Calculated properties

crystal	space group	theory	result
Cr2 Pa1 S6 Tl3	C2/m, monoclinic	r²SCAN	magnetic moment 0.00 μB/atom
Bi1 Ge1 O5 Sc1	C2/c, monoclinic	HSE	computed Eg^dir 3.83 eV; computed band gap including spin-orbit coupling 3.39 eV; computed minimum vertical band gap in the presence of SOC 3.46 eV
Ni15 Pd1 Zn4	P4/mmm, tetragonal	r²SCAN	formation enthalpy -0.07 eV per atom
Bi1 Lu1 O4	C2/c, monoclinic	r²SCAN	shear modulus G 58.1 GPa; elastic modulus (E) 154 GPa; Poisson ratio (ν) 0.33; density ρ 9.75 g/cm^3; B 146 GPa; universal anisotropy 1.3
NaSrFe2Cl8	C2/m	r2SCAN+U+rVV10	formation enthalpy -1.62 eV per atom
V4Cr3	R-3m	r²SCAN	reflectance dip wavelength 440 nm; reflectance at the dip 56 %
Ca1 Ga4 O7	C2/c, monoclinic	r2SCAN shifted to the HSE06 gap	refractive index n at 6° from [100] (λ = 589 nm) 1.73; refractive index n along [010] at λ = 589 nm 1.75; RI at 589 nm (close to the ab-plane normal) 1.76
Al1 Cu2 Mn1 Te4	I-42m, tetragonal	r2SCAN+rVV10	barycentre of the filled part of the Te 5s band referenced to the Fermi energy -11.34 eV; number of electrons in occupied 5p states per Te atom 4.6; barycentre of the filled part of the Te 5p band referenced to the Fermi energy -2.85 eV